DFT results

- dissociative electron attachment to gas-phase TeH(SH) producing TeH⁻ and SH: CCSD(T)//ωB97X-D3(BJ) (remark: not checked against measurements) thermochemical threshold E$_{th}$(0 K) 0.07 eV
- β-Si$_{3}$N$_{4}$, complex formed by B at the Si position and C at the N position, charge +2, on the N site with 3 Si at 1.73 Å, atom: B with 3 N at 1.46 to 1.52 Å, part of the defect: r2SCAN ground-state partial charge on boron from Bader analysis 2.22 e
- Mg-doped polar orthorhombic HfO$_{2}$ (Pca2₁) with Mg on 3.12% of cation sites and charge-compensating vacancies on 1.56% of O sites, (111) thin film under -2% epitaxial strain, equal biaxial, one Hf$_{31}$MgO$_{63}$ SQS supercell, single-domain, Cartesian 1 along the longest lattice vector of the polar cell, 3 along +P with fluorite as the zero of polarization: r2SCAN (remark: not checked against measurements) elastic stiffness constant C$_{44}$ 93 GPa, elastic stiffness constant C$_{55}$ 94 GPa, elastic stiffness constant C$_{66}$ 133 GPa
- non-crystalline In–Ga–Zn oxide with [In]:[Ga]:[Zn] = 4:2:3, O atom (of a hydroxyl; neighbours Zn at 1.97 Å (which has 4 O), In at 2.15 Å (5 O), Zn at 2.24 Å (4 O); H at 1.005 Å; 1.0 Å from the defect) at interstitial H (charge +1; as a hydroxyl; nearest metals Zn at 2.4 Å, In at 2.5 Å, Zn at 2.6 Å, In at 2.7 Å and Ga at 3.0 Å), broadened by 1 eV, energy scale aligned to the experimental peak of ZnO: r2SCAN with a full core hole (remark: not checked against measurements; a learned potential made the glass) O K-edge absorption cross section at the 1st of 2 peaks 1.13 Mb, X-ray absorption cross-section σ at the 2nd of 2 O K-edge peaks 1.06 Mb
- wurtzite-structure GaN containing 25 at.% magnesium and 25 at.% tin relative to total cations, relaxed lattice parameters and positions (zero stress), one Ga$_{24}$Mg$_{12}$Sn$_{12}$N$_{48}$ SQS, no configurational averaging: r2SCAN (remark: not checked against measurements) √(C$_{33}$^D/ρ) 7.28 km s⁻¹
- an O vacancy in amorphous In-Ga-Zn oxide (In:Ga:Zn = 3:1:2), mean over sites: HSE06 (relaxed in HSE06) (remark: a learned potential made the glass; probably too shallow; leaves out levels buried in the valence band, so may be too shallow; some of its traps are shallow in r2SCAN, and may ionise in a larger cell) ε$_{def}$ − E$_{CBM}$ (occupied Kohn-Sham level), q = 0 -1.11 eV
- monoclinic HfO$_{2}$, In at the Hf position, q = +1, S = 1, approximate C1 symmetry: HSE06 (remark: a lower, rearranged state exists) net spin magnetization summed over all Hf sites -0.06 electrons, net spin magnetization summed over all In sites 0.00 electrons, net spin magnetization summed over all O sites 2.07 electrons
- Si_Hf point defect in Pca21-Hf$_{0.5}$Zr$_{0.5}$O$_{2}$, located at the 90° domain wall (head-to-tail configuration, wall plane (011)), a twin that exchanges b and c, by the operation (a,c,b), cations ordered in planes that alternate along a, charge 0, defect at (0, 0, 0) of the non-polar parent's cell, one defect per 75 Å² of wall, wall moving with oxygen staying in its cation tetrahedron: LDA on r2SCAN+rVV10 geometries (remark: not checked against measurements) activation energy for motion of an equal area of pristine domain wall 0.088 eV